Computed values

Q: What does hybrid DFT (HSE06) give for a (010) slab of AlGaPSb [Cm] (4.1 Å thick film)?
A: The calculated bandgap is 2.28 eV.

Task: estimate the hybrid DFT (HSE06) result for a (111) slab of Al2Y6O [Fm-3m] (10.9 Å thick film).
Answer: calculated bandgap 0.00 eV

Task: estimate the HISS result for a (110) slab of AgAu8Pd2 [C2/m] (7.8 Å thick film).
Answer: calculated bandgap 0.00 eV

Q: What does HISS give for a (100) slab of TaFr2OCl5 [I4mm] (7.1 Å thick film)?
A: The calculated bandgap is 4.99 eV.

Q: What does hybrid DFT (HSE06) give for the (100) surface of CaCuAl [I4/mmm] (8.6 Å film)?
A: The calculated bandgap is 0.00 eV.

Q: What does DD-RSH-CAM give for Ga2CuPSe2 [I-4m2]?
A: The calculated bandgap is 1.58 eV.

Task: estimate the hybrid DFT (HSE06) result for Pb6S2Te3Se [Cm].
Answer: calculated bandgap 0.87 eV

Task: estimate the AM05 result for Sn2RhLa [P21/m].
Answer: calculated bandgap 0.00 eV

Task: estimate the DFT (PBEsol) result for a (101) slab of IrHf4As [P4/mcc] (8.4 Å thick film).
Answer: calculated bandgap 0.00 eV

Task: estimate the vdW-DF2 result for a (110) slab of Au2Nb3 [I4/mmm] (4.8 Å thick film).
Answer: calculated bandgap 0.00 eV

Task: estimate the HSE12s result for the (110) surface of MgZrPtAg [F-43m] (4.6 Å film).
Answer: calculated bandgap 0.00 eV

Q: What does DFT (r2SCAN) give for a (010) slab of PdSr2Ba3 [Immm] (9.3 Å thick film)?
A: The calculated bandgap is 0.00 eV.

Task: estimate the hybrid DFT (HSE06) result for a (11-20) slab of LaSrAsS [R3m] (4.3 Å thick film).
Answer: calculated bandgap 2.20 eV

Task: estimate the hybrid DFT (HSE06) result for InAl5Zr12N6 [P-62m].
Answer: calculated bandgap 0.00 eV

Task: estimate the GAM result for a (100) slab of TiZr2Si2 [P4/mbm] (10.2 Å thick film).
Answer: calculated bandgap 0.00 eV

Q: What does hybrid DFT (HSE06) give for the (010) surface of TaWMo2 [Immm] (4.5 Å film)?
A: The calculated bandgap is 0.00 eV.

Task: estimate the PBEsol+DMFT result for RuMnSe2 [P-4m2].
Answer: calculated bandgap 0.00 eV

Q: What does GAM give for a (010) slab of Al6Cu5Rh [Cmmm] (18.9 Å thick film)?
A: The calculated bandgap is 0.00 eV.

Q: What does GLLB-SC give for Ca2GeS4 [Fddd]?
A: The calculated bandgap is 3.94 eV.

Task: estimate the DFT (LDA) result for TcSrO3 [C2/m].
Answer: calculated bandgap 0.34 eV

Q: What does rVV10 give for a freestanding sheet of VZr3Te8 [R-3m] (2-layer-thick film)?
A: The calculated bandgap is 0.00 eV.

Q: What does hybrid DFT (HSE06) give for a (110) slab of BiSnAg [I4mm] (11.9 Å thick film)?
A: The calculated bandgap is 0.00 eV.

Task: estimate the hybrid DFT (HSE06) result for NbInS2 [P-6m2].
Answer: calculated bandgap 0.00 eV

Q: What does HSEsol give for a (110) slab of GaGe2Bi [I-42d] (6.4 Å thick film)?
A: The calculated bandgap is 0.00 eV.